First-principles data

With r²SCAN, we obtain for the RhCo5Ni2(1 0 0) surface (space group Pmmn, #59) (film thickness 10.1 Å) an E_vac − EF of 4.90 eV. Calculations on Au incorporated on the Pt sublattice (next to 12 Pt) in Pt7Pd (space group Fm-3m, #225) (1-in-28 replacement) with LDA yield a DOS near EF (about ±0.4 eV) of 1.546 states/eV per atom.